Computed values

| Crystal | Space group | Functional | Result |
|---|---|---|---|
| trigonal K2TeO3 | P-3, No. 147 | r2SCAN shifted to the HSE06 gap | long-wavelength index of refraction 1.72; electronic part of the relative permittivity (ε_el) 2.95; index of refraction at 589 nm 1.75; static electronic birefringence 0.098; birefringence at a wavelength of 589 nm 0.110; Abbe number 30 |
| Pb2(Se2)(SeH)2 | P1 | r2SCAN shifted to the HSE06 gap + spin-orbit coupling | long-wavelength index of refraction 3.17; electronic part of the relative permittivity (ε_el) 10.1; index of refraction at 589 nm 4.02; static electronic birefringence 0.494; birefringence at a wavelength of 589 nm 1.173; direct absorption edge (α = 1 μm⁻¹) 1.26 eV |